With r²SCAN, we obtain for a (001)-oriented tellurium dioxide surface in C2 (outermost layer a half-occupied layer of O, subsurface O and Te) a calculated surface electronic gap of 3.50 eV.

Calculations on the (01-1) surface of BiTe2Br4 in P-1 (ending in 2 Br over TeBr2) with r²SCAN+rVV10 yield a calculated surface electronic gap of 1.10 eV.

With r²SCAN, we obtain for a (100)-oriented Co<sub>4</sub>SnS<sub>8</sub> surface in F-43m (outermost layer 2 S, subsurface 2 Co) a calculated surface electronic gap of 0.54 eV.

Calculations on the (01-15) surface of delafossite CuInO2 in R-3m (ending in half a plane of InO2 over Cu) with r²SCAN yield a calculated surface electronic gap of 0.11 eV.

Calculations on a (010)-oriented LaGeS<sub>3</sub> surface in P2<sub>1</sub>/c (outermost layer a half-occupied layer of S, subsurface a half-occupied layer of S, La, Ge, S, S, Ge, La and 2 S) with r²SCAN yield a calculated surface electronic gap of 2.31 eV.

Calculations on the (100) facet of FeIn(AsO4)2 in I-4m2, #119 (2 O termination above FeInAs2O4) with r²SCAN+U yield a calculated surface electronic gap of 2.38 eV.

With r²SCAN, we obtain for the (111) surface of Ba2Pt3O8 in C2/m (ending in O over PtO) a calculated surface electronic gap of 0.00 eV.

Calculations on a (100)-oriented trirutile nickel antimonate surface (outermost layer 3 O, subsurface NiSb<sub>2</sub>) with r²SCAN+U yield a calculated surface electronic gap of 1.24 eV.